| Crystal | Space group | Functional | Result | expt. |
|---|---|---|---|---|
| Mg2SeS | P-4m2 | r2SCAN | refractive indices for light polarised (across c) 2.003; refractive indices for light polarised (along c) 2.004 | - |
| 24R-carborundum | - | r2SCAN | refractive indices for light polarised (across c) 2.562 | SiC (moissanite, P63mc): refractive index = 2.616 (single crystal, at 755 nm, in the basal plane) |